DFT results

Calculations on Zn_6 cluster adsorbed on Ir(111) (most stable isomer not lying flat on the surface) with r2SCAN+rVV10 yield a shortest intracluster Zn–Zn distance of 2.45 Å, a shortest adsorbate–Ir(surface) distance of 2.51 Å, a cluster charge by Bader (QTAIM) partitioning of 1.70 e, a sum of the Hirshfeld spin moments of the cluster atoms of 0.0 Bohr magnetons and a cluster–support adhesion energy, E_adh (gas-phase cluster fixed in the adsorbed geometry as reference, positive for binding) of 11.48 eV.